{"compound": "anatase cell of 8 TiO2 units in which phosphorus replaces 2 of the titanium atoms and nitrogen replaces 2 of the oxygen atoms", "system": "lowest arrangement found, stress-free, space group P21, the ideal anatase cell's axes a ≤ b", "method": "PBEsol", "remark": "not checked against measurements", "lattice constant a [Å]": 3.724, "lattice constant b [Å]": 3.724, "lattice constant c [Å]": 9.942, "volume per formula unit [Å³]": 34.23, "largest deviation of a cell angle from 90° [degrees]": 4.6}